Computed values

Ir₃Pt (space group R3̄m), (112̄0) surface plane, slab thickness = 4.1 Å / r2SCAN meta-GGA / mean distance to the closest neighbouring atom 2.576 Å / film thickness measured between the outermost atomic centers 2.716 Å / shortest interatomic distance d_min 2.467 Å